Cs₂LiRhF₆ in Fm-3m, using the Rb₂LiRhF₆ cell parameters by r²SCAN -> calculated smallest direct gap 2.483 eV
FeC₄N₆ in P4₂/mnm by DFT-LDA -> calculated smallest direct gap 0.794 eV
Na4TeO5 in I4, -0.5% biaxial strain in the (110) plane by HSE -> calculated smallest direct gap 3.838 eV, energy relative to the unstrained cell 0.208 meV/atom, mean in-plane stress, positive in tension -0.524 GPa
monoclinic AlNbO₄ in C2/m, +1.5% uniaxial deformation along [010], cell otherwise fixed by r²SCAN -> calculated smallest direct gap 4.211 eV